At the HSE06 + SOC level, electrons in BaBi2O4 in R-3m shows a thermoelectric power at 600 K and a carrier density of 1e+18 cm⁻³ of -780 μV/K, a thermoelectric power at 600 K and a carrier density of 1e+19 cm⁻³ of -582 μV/K, a thermoelectric power at 600 K and a carrier density of 1e+20 cm⁻³ of -384 μV/K and a thermoelectric power at 600 K and a carrier density of 1e+21 cm⁻³ of -186 μV/K.